silicon (100) contacted by rhenium monosilicide, with segregated Al by r2SCAN -> specific interface energy γ_i 1.35 J m⁻²
CaMg₂As₂ (0001) (P3̄m1) contacted by MgCu₂ (111) (Fd3̄m) by r2SCAN+rVV10 with HSE06 band edges (remark: this method failed a lab check: a barrier's change between two metals on one substrate) -> n-type SBH 0.75 eV, p-type SBH 1.10 eV